Task: estimate the B2GP-PLYP-D3(BJ)//ωB97X-D3(BJ) result for the RhCl(PF3) + PF3 dissociation channel of the isolated RhCl(PF3)2 molecule (remark: not checked against measurements; a ground state's spin is unsure).
Answer: ΔE_diss(0 K) 2.30 eV

Task: estimate the ωB97M-V//ωB97X-D3(BJ) result for the gas-phase dissociation nHexNH2 → CH3CH2CH2CH2CH2CH2 + NH2 (parent molecule: hexylamine) (remark: not checked against measurements).
Answer: ΔE_diss(0 K) 3.63 eV

Q: What does r2SCAN-D4//ωB97X-D3(BJ) give for the removal of one hydrogen atom from an isolated SiH3Cl molecule to leave SiH2Cl (remark: not checked against measurements)?
A: The ΔE_diss(0 K) is 3.69 eV.

Q: What does CCSD(T)//ωB97X-D3(BJ) give for the removal of one hydrogen atom from an isolated SiH2FBr molecule to leave SiHFBr (remark: not checked against measurements)?
A: The ΔE_diss(0 K) is 3.97 eV.

Task: estimate the ωB97M-V//ωB97X-D3(BJ) result for the Ir(CO) + CO dissociation channel of the isolated Ir(CO)2 molecule (remark: not checked against measurements).
Answer: ΔE_diss(0 K) 1.97 eV

Task: estimate the ωB97M-V//ωB97X-D3(BJ) result for the gas-phase dissociation AlMeBr2 → AlBr2 + CH3 (remark: not checked against measurements).
Answer: ΔE_diss(0 K) 3.58 eV

Q: What does r2SCAN-D4//ωB97X-D3(BJ) give for the gas-phase dissociation CHF=CF → CHF + CF (parent molecule: 1,2-difluorovinyl radical) (remark: not checked against measurements)?
A: The ΔE_diss(0 K) is 4.77 eV.

Task: estimate the PBE0-D3(BJ)//ωB97X-D3(BJ) result for the gas-phase dissociation ZrCpCl3 → ZrCpCl2 + Cl (remark: not checked against measurements).
Answer: ΔE_diss(0 K) 4.68 eV

Q: What does B2GP-PLYP-D3(BJ)//ωB97X-D3(BJ) give for the S(OH) + OH dissociation channel of the isolated S(OH)2 molecule (remark: not checked against measurements)?
A: The ΔE_diss(0 K) is 3.03 eV.

Task: estimate the B2GP-PLYP-D3(BJ)//ωB97X-D3(BJ) result for the gas-phase dissociation Rh(MeCp)(CO) → Rh(MeCp) + CO (remark: not checked against measurements; a ground state's spin is unsure).
Answer: ΔE_diss(0 K) 2.42 eV

Q: What does CCSD(T)//ωB97X-D3(BJ) give for the removal of one hydrogen atom from an isolated GeHI molecule to leave GeI (remark: not checked against measurements)?
A: The ΔE_diss(0 K) is 2.75 eV.

Q: What does PBE0-D3(BJ)//ωB97X-D3(BJ) give for the gas-phase dissociation GeH2(thf) → GeH(thf) + H (thf: tetrahydrofuran) (remark: not checked against measurements)?
A: The ΔE_diss(0 K) is 2.89 eV.

Q: What does PBE0-D3(BJ)//ωB97X-D3(BJ) give for the gas-phase dissociation HCS → CS + H (remark: not checked against measurements)?
A: The ΔE_diss(0 K) is 2.38 eV.

Task: estimate the B2GP-PLYP-D3(BJ)//ωB97X-D3(BJ) result for the gas-phase dissociation ClCO → CCl + O (remark: not checked against measurements).
Answer: ΔE_diss(0 K) 7.22 eV

Task: estimate the ωB97M-V//ωB97X-D3(BJ) result for the removal of one fluorine atom from an isolated SeOF molecule to leave SeO (remark: not checked against measurements).
Answer: ΔE_diss(0 K) 3.42 eV

Task: estimate the B2GP-PLYP-D3(BJ)//ωB97X-D3(BJ) result for the gas-phase dissociation ScCp3 → ScCp2 + Cp (remark: not checked against measurements).
Answer: ΔE_diss(0 K) 3.29 eV

Task: estimate the CCSD(T)//ωB97X-D3(BJ) result for the gas-phase dissociation AlH(iBu) → AlH + iBu (remark: not checked against measurements).
Answer: ΔE_diss(0 K) 1.76 eV

Task: estimate the r2SCAN-D4//ωB97X-D3(BJ) result for the gas-phase dissociation InCl2(NHtBu) → InCl2 + NHtBu (remark: not checked against measurements).
Answer: ΔE_diss(0 K) 2.47 eV

Q: What does PBE0-D3(BJ)//ωB97X-D3(BJ) give for the removal of one bromine atom from an isolated IrClBr3 molecule to leave IrClBr2 (remark: not checked against measurements; a ground state's spin is unsure)?
A: The ΔE_diss(0 K) is 1.85 eV.

Q: What does CCSD(T)//ωB97X-D3(BJ) give for the Zn(OH) + OH dissociation channel of the isolated Zn(OH)2 molecule (remark: not checked against measurements)?
A: The ΔE_diss(0 K) is 4.35 eV.

Q: What does PBE0-D3(BJ)//ωB97X-D3(BJ) give for the gas-phase dissociation Si(OMe)2(OEt) → Si(OMe)2 + OEt (remark: not checked against measurements; a structure keeps a stray imaginary mode)?
A: The ΔE_diss(0 K) is 2.74 eV.

Q: What does ωB97M-V//ωB97X-D3(BJ) give for the removal of one chlorine atom from an isolated GaCl3(CO) molecule to leave GaCl2(CO) (remark: not checked against measurements)?
A: The ΔE_diss(0 K) is 4.25 eV.

Task: estimate the ωB97M-V//ωB97X-D3(BJ) result for the gas-phase dissociation MoF2Cl2 → MoF2Cl + Cl (remark: not checked against measurements).
Answer: ΔE_diss(0 K) 3.27 eV

Q: What does PBE0-D3(BJ)//ωB97X-D3(BJ) give for the removal of one oxygen atom from an isolated ReOCl2 molecule to leave ReCl2 (remark: not checked against measurements)?
A: The ΔE_diss(0 K) is 6.28 eV.